First-principles data

When gaseous SePhCl (name: chloro(phenyl)selenium) is calculated with ωB97X-D3(BJ), the Se-C distance (center to ligand) is 1.901 Å, the Se-Cl distance is 2.169 Å and the C-Se-Cl angle is 98 degrees.